First-principles data

ZnCdTe2 (space group Pmc21) was studied in DFT-PBEsol (remark: doubtful: the k-mesh, or the interpolation on it, may be too coarse), where its static dielectric constant equals 12.

Within r2SCAN+D3(BJ), trigonal AlGa₃O₄F₄ (space group P3m1) is found to have a static dielectric constant of 9.

trigonal Al₃P₂As (space group P3m1) was studied in DFT-PBEsol, where its static dielectric constant equals 11.

triclinic BaSrC₄ (space group P1̄) was studied in DFT-PBEsol, where its static dielectric constant equals 10.

rhombohedral MgHgS₂ (space group R3m) was studied in DFT-PBEsol (remark: doubtful), where its static dielectric constant equals 12.

rhombohedral BaMg₂As₂O₈ (space group R3̄) (P = 3 GPa) was studied in DFT-PBEsol, where its static dielectric constant equals 10.

Within DFT-PBEsol, trigonal InCdGaF₆ (space group P312) ((0001) biaxial strain, ε = +2.4%) is found to have a static dielectric constant of 12.

hexagonal CaAlAsO (space group P6₃mc) was studied in r2SCAN+D3(BJ)-ATM, where its static dielectric constant equals 11.

Within DFT-PBEsol, orthorhombic CaMg₂S₃ (space group Immm) is found to have a static dielectric constant of 17.

Ga4SiO8 (space group C2/m) (+3% biaxial strain in the (001) plane) was studied in DFT-PBEsol, where its static dielectric constant equals 14.

CsGeSb (space group P3m1) was studied in DFT-PBEsol (remark: doubtful), where its static dielectric constant equals 24.

Within DFT-PBEsol, Zn4S2SeTe (space group I-42m) (remark: doubtful) is found to have a static dielectric constant of 10.